DFT results

compound, symmetry, system, functional, remark, classical barrier for electron capture at charge state +1 (configuration-coordinate diagram) [eV], Marcus barrier for conduction-band electron capture by the +1 charge state [eV]
monoclinic hafnium oxide, -, "La substitutional on Hf adjacent to an interstitial Cu atom, net spin 1 μB at charge +1 and 0 μB at charge 0", r2SCAN, "one vibration describes it poorly; such barriers missed their lab check, and real ones can be far lower", 1.02, 0.26
bixbyite In2O3, Ia-3, "Mg on In's site next to a vacancy of In, on the In site with 6 O neighbours at a mean 2.18 Å and the In site with 6 O neighbours at a mean 2.19 Å, net spin 3 μB at charge +1 and 2 μB at charge 0", HSE06, "the same atoms are lower as another defect; the carrier changes its orbital on the way; such barriers missed their lab check, and real ones can be far lower", 0.14, 0.26